Simulation summary

At the r2SCAN level, WCr4Ir in F-43m shows a Neel temperature of 39 K, a mean field temperature of 75 K and a Curie Weiss temperature of -99 K.
According to r2SCAN with HSE06 band edges, a cerium substitutional on barium in BaN2Si in Cmce, no. 64 (in the growth that favours it most) has a formation energy with Fermi level in mid gap of 0.70 eV.